With r2SCAN on HSE06 geometries, we obtain for Mg on Zr's site next to interstitial H in monoclinic ZrO2 [P21/c] (charge 0, spin 1/2, about C1 symmetry, nucleus: Zr with 7 O at 2.05 to 2.31 Å, 2.12 Å from the atom with the most spin) (remark: this charge is never the stable one; the isotropic part lacks core polarization; in a test radical the isotropic part was over 25% off the all-electron value) an axial ⁹¹Zr hyperfine coupling b (A∥ = a + 2b) of 0.41 MHz.